Computed values

Q: What does r2SCAN meta-GGA give for an O atom (bonded to 2 In and 1 Zn; 3.99 Å from the defect) at an O vacancy (charge +2; the missing O was bonded to 1 In, 1 Ga and 1 Zn; nearest metals Zn at 2.1 Å, In at 2.5 Å, Ga at 3.0 Å, Ga at 3.1 Å and Ga at 3.5 Å) in amorphous InGaZnO₄ generated with a cooling rate of 270 K/ps (remark: not checked against measurements; a learned potential made the glass; without the cell's charged background, about 0.2 eV higher per unit of positive charge; with the core hole its sign may differ)?
A: The O 1s XPS binding energy shift (initial-state approximation) referenced to the mean of all O sites in the defect-free film is -0.36 eV and the O 1s binding energy shift without final-state effects, relative to the same atom in the absence of the defect is -0.10 eV.

Q: What does r2SCAN meta-GGA give for an O atom (neighbours Ga at 1.87 Å (which has 4 O), Ga at 1.91 Å (4 O), Ga at 1.91 Å (4 O)) in a-InGaZnO (In:Ga:Zn = 1:3:6) (defect-free, melt-quenched sample 3) (remark: not checked against measurements; a learned potential made the glass)?
A: The O 1s XPS binding energy shift (initial-state approximation) referenced to the mean of all O sites in the defect-free film is 0.63 eV.

Task: estimate the r2SCAN meta-GGA result for an O atom (neighbours In at 2.16 Å (which has 5 O), In at 2.17 Å (6 O), In at 2.20 Å (6 O), In at 2.26 Å (6 O)) in a-InGaZnO (In:Ga:Zn = 4:2:3) (defect-free, melt-quenched sample 2) (remark: not checked against measurements; a learned potential made the glass).
Answer: O 1s XPS binding energy shift (initial-state approximation) referenced to the mean of all O sites in the defect-free film -0.44 eV

Task: estimate the r2SCAN meta-GGA result for an O atom (bonded to 3 In; 2.65 Å from the defect) at an O vacancy holding one H (charge -1; as H on metal; the missing O was bonded to 3 In; nearest metals In at 1.8 Å, In at 1.9 Å, In at 2.2 Å, In at 3.5 Å and In at 3.5 Å) in amorphous-phase In₂O₃ (remark: not checked against measurements; a learned potential made the glass; it may ionize in a larger cell; metals trap two of the electrons, and in HSE06 such forms are almost never as stable as charge +1; without the cell's charged background, about 0.2 eV higher per unit of positive charge; with the core hole its sign may differ).
Answer: O 1s XPS binding energy shift (initial-state approximation) referenced to the mean of all O sites in the defect-free film -0.07 eV and O 1s binding energy shift without final-state effects, relative to the same atom in the absence of the defect 0.07 eV

Task: estimate the r2SCAN meta-GGA result for an O atom (bonded to 4 Ga; to 3 Ga without the defect; 2.63 Å from the defect) at an O vacancy holding one H (charge +1; as H on metal; the missing O was bonded to 3 Ga; nearest metals Ga at 1.7 Å, Ga at 1.8 Å, Ga at 2.2 Å, Ga at 3.5 Å and Ga at 3.5 Å) in amorphous ternary oxide containing gallium and zinc in a mole ratio of 5 to 1 (remark: not checked against measurements; a learned potential made the glass; without the cell's charged background, about 0.2 eV higher per unit of positive charge; with the core hole its sign may differ).
Answer: O 1s XPS binding energy shift (initial-state approximation) referenced to the mean of all O sites in the defect-free film 0.47 eV and O 1s binding energy shift without final-state effects, relative to the same atom in the absence of the defect 0.77 eV

Q: What does r2SCAN meta-GGA give for an O atom (bonded to 1 In and 2 Zn; 3.90 Å from the defect) at interstitial H (charge +1; as a hydroxyl; nearest metals In at 2.5 Å, In at 2.7 Å, In at 2.7 Å, Zn at 2.8 Å and Zn at 2.9 Å) in amorphous ternary oxide containing indium and zinc in a mole ratio of 1 to 1 (remark: not checked against measurements; a learned potential made the glass; includes a lasting rearrangement of the glass; without the cell's charged background, about 0.2 eV higher per unit of positive charge; with the core hole its sign may differ)?
A: The O 1s XPS binding energy shift (initial-state approximation) referenced to the mean of all O sites in the defect-free film is -0.40 eV and the O 1s binding energy shift without final-state effects, relative to the same atom in the absence of the defect is 0.51 eV.

Q: What does r2SCAN meta-GGA give for an O atom (bonded to 3 In and 1 Zn; 3.56 Å from the defect) at an O vacancy (charge 0; the missing O was bonded to 2 In and 1 Zn; nearest metals In at 1.4 Å, In at 2.1 Å, Zn at 2.2 Å, In at 3.2 Å and Zn at 3.3 Å) in a-InGaZnO (In:Ga:Zn = 5:1:3) (remark: not checked against measurements; a learned potential made the glass; with the core hole its sign may differ)?
A: The O 1s XPS binding energy shift (initial-state approximation) referenced to the mean of all O sites in the defect-free film is 0.02 eV and the O 1s binding energy shift without final-state effects, relative to the same atom in the absence of the defect is -0.08 eV.

Q: What does r2SCAN meta-GGA give for an O atom (bonded to 2 In and 1 Zn; to 2 In and 2 Zn without the defect; 1.78 Å from the defect) at interstitial H (charge +1; as a hydroxyl; nearest metals Zn at 2.3 Å, In at 2.5 Å, Zn at 2.6 Å, In at 2.7 Å and Zn at 3.2 Å) in amorphous In-Ga-Zn oxide (In:Ga:Zn = 1:1:2) (remark: not checked against measurements; a learned potential made the glass; without the cell's charged background, about 0.2 eV higher per unit of positive charge; with the core hole its sign may differ)?
A: The O 1s XPS binding energy shift (initial-state approximation) referenced to the mean of all O sites in the defect-free film is 0.21 eV and the O 1s binding energy shift without final-state effects, relative to the same atom in the absence of the defect is 0.21 eV.

Q: What does r2SCAN meta-GGA give for an O atom (bonded to 1 In, 1 Ga and 1 Zn; 3.90 Å from the defect) at interstitial H (charge +1; as a hydroxyl; nearest metals Zn at 2.3 Å, Zn at 2.3 Å, Zn at 2.5 Å, In at 2.6 Å and In at 2.7 Å) in amorphous In-Ga-Zn oxide (In:Ga:Zn = 3:1:2) (remark: not checked against measurements; a learned potential made the glass; without the cell's charged background, about 0.2 eV higher per unit of positive charge; with the core hole its sign may differ)?
A: The O 1s XPS binding energy shift (initial-state approximation) referenced to the mean of all O sites in the defect-free film is -0.19 eV and the O 1s binding energy shift without final-state effects, relative to the same atom in the absence of the defect is 0.11 eV.

Q: What does r2SCAN meta-GGA give for an O atom (bonded to 2 In and 1 Ga; 3.60 Å from the defect) at an O vacancy (charge 0; the missing O was bonded to 1 In and 2 Ga; nearest metals Ga at 1.5 Å, Ga at 1.5 Å, In at 2.3 Å, Ga at 2.7 Å and Ga at 3.5 Å) in amorphous In-Ga-Zn oxide (In:Ga:Zn = 2:3:1) (remark: not checked against measurements; a learned potential made the glass; with the core hole its sign may differ)?
A: The O 1s XPS binding energy shift (initial-state approximation) referenced to the mean of all O sites in the defect-free film is 0.32 eV and the O 1s binding energy shift without final-state effects, relative to the same atom in the absence of the defect is 0.08 eV.

Q: What does r2SCAN meta-GGA give for an O atom (bonded to 2 In and 2 Zn; 3.97 Å from the defect) at an O vacancy (charge 0; the missing O was bonded to 1 In and 2 Zn; nearest metals In at 1.2 Å, Zn at 2.3 Å, Zn at 2.4 Å, In at 3.0 Å and Zn at 3.1 Å) in a-InGaZnO (In:Ga:Zn = 2:1:3) (remark: not checked against measurements; a learned potential made the glass; includes a lasting rearrangement of the glass; with the core hole its sign may differ)?
A: The O 1s XPS binding energy shift (initial-state approximation) referenced to the mean of all O sites in the defect-free film is 0.23 eV and the O 1s binding energy shift without final-state effects, relative to the same atom in the absence of the defect is -0.35 eV.

Q: What does r2SCAN meta-GGA give for an O atom (bonded to 3 In and 1 Zn; 2.84 Å from the defect) at interstitial H (charge -1; as H on metal; nearest metals In at 1.9 Å, In at 1.9 Å, In at 3.1 Å, Zn at 3.1 Å and Zn at 3.2 Å) in amorphous ternary oxide containing indium and zinc in a mole ratio of 1 to 2 (remark: not checked against measurements; a learned potential made the glass; usually not the lowest form at this charge; without the cell's charged background, about 0.2 eV higher per unit of positive charge; with the core hole its sign may differ)?
A: The O 1s XPS binding energy shift (initial-state approximation) referenced to the mean of all O sites in the defect-free film is -0.16 eV and the O 1s binding energy shift without final-state effects, relative to the same atom in the absence of the defect is -0.01 eV.

Task: estimate the r2SCAN meta-GGA result for an O atom (bonded to 3 In; 3.48 Å from the defect) at an O vacancy (charge 0; the missing O was bonded to 3 In and 1 Ga; nearest metals Ga at 1.5 Å, In at 1.8 Å, In at 2.4 Å, In at 3.3 Å and Ga at 3.3 Å) in amorphous ternary oxide containing indium and gallium in a mole ratio of 3 to 1 (remark: not checked against measurements; a learned potential made the glass; with the core hole its sign may differ).
Answer: O 1s XPS binding energy shift (initial-state approximation) referenced to the mean of all O sites in the defect-free film 0.11 eV and O 1s binding energy shift without final-state effects, relative to the same atom in the absence of the defect 0.01 eV

Q: What does r2SCAN meta-GGA give for an O atom (bonded to 4 In; 2.92 Å from the defect) at an O vacancy (charge +2; the missing O was bonded to 1 In, 1 Ga and 2 Zn; nearest metals Zn at 1.9 Å, In at 2.4 Å, Zn at 2.8 Å, Ga at 2.8 Å and Ga at 3.6 Å) in a-InGaZnO (In:Ga:Zn = 2:1:1) (remark: not checked against measurements; a learned potential made the glass; includes a lasting rearrangement of the glass; without the cell's charged background, about 0.2 eV higher per unit of positive charge; with the core hole its sign may differ)?
A: The O 1s XPS binding energy shift (initial-state approximation) referenced to the mean of all O sites in the defect-free film is 0.26 eV and the O 1s binding energy shift without final-state effects, relative to the same atom in the absence of the defect is 0.31 eV.

Task: estimate the r2SCAN meta-GGA result for an O atom (bonded to 1 In, 1 Ga and 1 Zn; 3.88 Å from the defect) at interstitial H (charge +1; as a hydroxyl; nearest metals Ga at 2.4 Å, In at 2.6 Å, In at 2.7 Å, In at 2.9 Å and In at 3.0 Å) in a-InGaZnO (In:Ga:Zn = 1:2:1) (remark: not checked against measurements; a learned potential made the glass; without the cell's charged background, about 0.2 eV higher per unit of positive charge; with the core hole its sign may differ).
Answer: O 1s XPS binding energy shift (initial-state approximation) referenced to the mean of all O sites in the defect-free film -0.15 eV and O 1s binding energy shift without final-state effects, relative to the same atom in the absence of the defect 0.00 eV

Q: What does r2SCAN meta-GGA give for an O atom (of a hydroxyl; neighbours Zn at 2.03 Å (which has 4 O), Ga at 2.08 Å (5 O), In at 2.51 Å (5 O); H at 0.978 Å; 0.98 Å from the defect) at interstitial H (charge -1; as a hydroxyl; nearest metals Zn at 2.4 Å, Ga at 2.5 Å, Zn at 2.6 Å, In at 2.8 Å and In at 3.0 Å) in a-InGaZnO (In:Ga:Zn = 5:1:6) (remark: not checked against measurements; a learned potential made the glass; it may ionize in a larger cell; metals trap two of the electrons, and in HSE06 such forms are almost never as stable as charge +1; without the cell's charged background, about 0.2 eV higher per unit of positive charge; with the core hole its sign may differ)?
A: The O 1s XPS binding energy shift (initial-state approximation) referenced to the mean of all O sites in the defect-free film is 0.59 eV and the O 1s binding energy shift without final-state effects, relative to the same atom in the absence of the defect is 0.31 eV.